FeBr2F in #15
functional: a study of an altermagnet's splitting in HSE06 (with r2SCAN+U+rVV10's k-mesh correction)
remark: from a coarse k-mesh
HSE06 mean altermagnetic band splitting: 0.045 eV